Computed values

Task: estimate the r2SCAN meta-GGA result for YBi(PO₄)₂ [I-4m2] (remark: signs depend on the cell's orientation).
Answer: piezoelectric matrix element e15 (stress-charge form) 0.48 C m⁻² and piezoelectric matrix element e31 (stress-charge form) 0.61 C m⁻²

Task: estimate the r2SCAN meta-GGA result for Sr(OH)Cl [P63mc] (remark: signs depend on the cell's orientation).
Answer: piezoelectric matrix element e15 (stress-charge form) -0.20 C m⁻², piezoelectric matrix element e31 (stress-charge form) 0.16 C m⁻² and piezoelectric matrix element e33 (stress-charge form) -0.40 C m⁻²